DFT results

beta-TeO3, at 6 GPa by DFT-r2SCAN => Hill-averaged shear modulus G_H 125.3 GPa, Young's modulus (Voigt–Reuss–Hill average) 292.0 GPa, second-order elastic constant C11 271.9 GPa, second-order elastic constant C12 5.05 GPa, second-order elastic constant C13 120.3 GPa, second-order elastic constant C33 345.4 GPa
monoclinic Rb2PdSeS [C2/m] by PBE0 => Hill-averaged shear modulus G_H 15.25 GPa, Young's modulus (Voigt–Reuss–Hill average) 39.31 GPa, highest phonon frequency at q = 0 for the cell used in the calculation 297.4 cm-1, mixing enthalpy with respect to Immm Rb2PdS2 and Immm Rb2PdSe2 6.348 meV atom⁻¹, Poisson's ratio (Hill) 0.289, polycrystalline longitudinal sound velocity 3.351 km s⁻¹